DFT results

Within DFT-PBEsol, the band of the O-H stretch of hydrogen-bonded OH bonded to Hf and Si (one mode per cell) at the reacting site before the step O-HfBr3* + NH3 → O-HfBr2(NH2)* + HBr (earlier: HfBr4 binds at O-H and loses Br as HBr) on α-cristobalite SiO2(101) with 4.9 single silanols per nm² (1.6 nm² cell) (remark: such values missed their lab check in r2SCAN+rVV10) is found to have a harmonic frequency of 3237 1/cm. The band of the symmetric Mo-C stretch of C bonded to three Mo, O and W (mixed with the skeletal bend at C bonded to three Mo, O and W; the higher in wavenumber of 2 such; one mode per cell) at the reacting site after the step W(CO)6 → W(CO)5* + CO* on bare Mo(110) (1.1 nm² cell) was studied in rev-vdW-DF2 (remark: such values missed their lab check in r2SCAN+rVV10; the product may have lower forms), where its harmonic frequency equals 530 1/cm. Within DFT-r2SCAN, a complex of a lithium-for-gallium substitution and a manganese-for-gallium substitution in gallium nitride (GaN) (charge 0, Cs symmetry, local vibrational mode: the 5th highest of 7, in a phonon gap) (remark: its lab check passed, but had no case like this) is found to have a harmonic vibrational frequency of 416 1/cm, an ω_harm (⁶Li substituted for ⁷Li at the defect Li) of 425 1/cm and a harmonic LVM frequency for ¹⁵N instead of ¹⁴N at one nitrogen located 2.00 Å from the defect lithium of 413 1/cm. The band of the Mo-Cl stretch of Cl bonded to Mo (mixed with the Hf-O stretch of O bonded to Hf and Mo; one mode per cell) at the reacting site before the step O-MoO2Cl* + H2O → O-MoO2(OH)* + HCl (earlier: MoO2Cl2 binds at O-H and loses Cl as HCl) on hydroxylated monoclinic HfO2(-111), with 2.3 terminal OH and 2.3 bridging OH per nm² (1.3 nm² cell) was studied in DFT-PBEsol (remark: such values missed their lab check in r2SCAN+rVV10), where its harmonic frequency equals 403 1/cm. The band of the rock of CH3 bonded to C (mixed with the rock of CH3 bonded to N; the higher in wavenumber of 2 such; one mode per cell) at the reacting site after the step N-H* + Hf(NEtMe)4 → N-Hf(NEtMe)3* + HNEtMe on β-Si3N4(0001) with surface densities of 6.0 nm⁻² for NH2 and 6.0 nm⁻² for NH (A_cell = 1.5 nm²) was studied in rev-vdW-DF2 (remark: such values missed their lab check in r2SCAN+rVV10; the product may have lower forms), where its harmonic frequency equals 1053 1/cm. Within r²SCAN+rVV10, the band of the bend of SiH bonded to three Si (the lower in wavenumber of 2 such; one mode per cell) at the reacting site after the step Si2H6(g) → SiH3* + SiH3* (at two bonded surface atoms (bare Si and bare Ge)) on Si(110) surface with all other sites capped by H (A_cell = 1.3 nm²) (remark: the product may have lower forms) is found to have a harmonic frequency of 610 1/cm and a harmonic frequency with H replaced by D of 460 1/cm. Within r²SCAN+rVV10, the band of the antisymmetric W-O stretch of O bonded to Ga and W (mixed with the Ga-O stretch of O bonded to Ga and W; one mode per cell) at the reacting site after the step O-H* + O-WF5* → (O)2WF4* + HF (earlier: WF6 binds at O-H and loses F as HF) on a-InGaZnO4 (6.9 OH/nm²) (A_cell = 1.2 nm²) (remark: such values missed their lab check in r2SCAN+rVV10; one small patch, and a learned potential made the glass; the product may have lower forms) is found to have a harmonic frequency of 808 1/cm and a harmonic frequency with H replaced by D of 808 1/cm. Within DFT-PBEsol, the band of the antisymmetric C-H stretch of CH2 bonded to N and Ru (one mode per cell) at the reacting site after the step NMe2* → MeN=CH2* + H* (earlier: NMe2 is adsorbed alone) on clean Ru(0001) (A_cell = 1.0 nm²) (remark: such values missed their lab check in r2SCAN+rVV10; the product may have lower forms) is found to have a harmonic frequency of 2937 1/cm.